In8Te2Se5S, 2D sheet, uniaxial strain ε_yy = +3%, y in-plane and ⊥ shortest lattice vector by HSE06@PBE -> ionization energy 6.14 eV